Computed values

With HSE06-D3(BJ)//r²SCAN+rVV10, we obtain for the reaction O-In(NMe2)2* + H2O → O-In(NMe2)(OH)* + HNMe2 (co-reactant's ligand exchange; following O-H* + In(NMe2)3 → O-In(NMe2)2* + HNMe2; the grafted In is bonded to one O and one OH of the surface) on α-cristobalite SiO2(101) slab with 4.9 single Si–OH groups per square nanometer of surface (1.63 nm² surface cell) (remark: r2SCAN+rVV10 missed its lab check on barriers; a barrierless path may exist; a lower path may exist; the starting surface has a lower form) an energy barrier relative to the adsorbed reactants of 0.23 eV, a TS energy relative to isolated reactants of -0.51 eV, a reverse barrier height measured from the adsorbed product state of 0.43 eV and an overall activation energy (maximum energy increase from any state to any later state, including desorption) of 0.78 eV. With HSE06-D3(BJ)//r²SCAN+rVV10, we obtain for the etch step (*Ge)GeH(OH)2 + H2O(g) → *GeH + GeH(OH)3(g) (H2O breaking the last Ge-Ge back bond) on Ge(111) surface with each topmost Ge atom bonded to one H atom (1.25 nm² supercell) (remark: r2SCAN+rVV10 missed its lab check on barriers) an activation barrier relative to the adsorbed reactants of 1.68 eV, a TS energy relative to isolated reactants of 1.26 eV and an activation energy of the reverse reaction starting from the adsorbed products of 1.10 eV. Calculations on the reaction N-Zr(C5H5)(NMe2)2* + N2H4 → N-Zr(C5H5)(NMe2)(NHNH2)* + HNMe2 (co-reactant's ligand exchange; following N-H* + ZrCp(NMe2)3 → N-Zr(C5H5)(NMe2)2* + HNMe2; the grafted Zr is bonded to one NH of the surface) on β-Si3N4(0001) terminated with 6.0 NH2 and 6.0 NH groups per nm² (1.50 nm² surface cell) with HSE06-D3(BJ)//r²SCAN+rVV10 (remark: r2SCAN+rVV10 missed its lab check on barriers) yield an energy barrier relative to the adsorbed reactants of 0.93 eV, a TS energy relative to isolated reactants of 0.43 eV, a reverse barrier height measured from the adsorbed product state of 0.43 eV and an overall activation energy (maximum energy increase from any state to any later state, including desorption) of 0.93 eV. Calculations on the reaction SiH2(NHtBu)2 → SiH2(NHtBu)* + NHtBu* (dissociative adsorption) on clean Si(100) p(2×2) with buckled dimers (1.18 nm² surface cell) with rev-vdW-DF2//r²SCAN+rVV10 (remark: r2SCAN+rVV10 missed its lab check on barriers; crowded by its periodic images) yield an energy barrier relative to the adsorbed reactants of 0.47 eV, a TS energy relative to isolated reactants of -1.43 eV, a backward energy barrier of 0.98 eV and a maximum cumulative rise in energy from any state to a later one on the reaction profile, net of any dips of 0.47 eV.